single C atom on freestanding 1L h-BN with one V_N defect, two-sided asymmetry of the relaxed defect, with one side defined as upper
functional: rev-vdW-DF2 on r²SCAN+rVV10 geometries
remark: barely checked against measurements
energy relative to an adatom on the pristine sheet (at its deepest site): -9.76 eV